First-principles data

Within SevenNet-l3i5+D3(BJ) (machine-learned potential), Zn2SnS4 (I-4) is found to have a frequency of the lowest Γ-point optical mode (negative values denote imaginary frequencies) of 89.62 cm-1.

AcScTeO6 (P312) (+2% axial strain in the [0001] direction) was studied in DFT (r2SCAN), where its frequency of the lowest Γ-point optical mode (negative values denote imaginary frequencies) equals 100.5 cm-1.

Mg4NiCu (I422) was studied in PET-OMat-S (machine-learned potential), where its frequency of the lowest Γ-point optical mode (negative values denote imaginary frequencies) equals 100.8 cm-1.

RbNaAuBi (Ama2) was studied in DFT (PBEsol), where its frequency of the lowest Γ-point optical mode (negative values denote imaginary frequencies) equals 21.72 cm-1.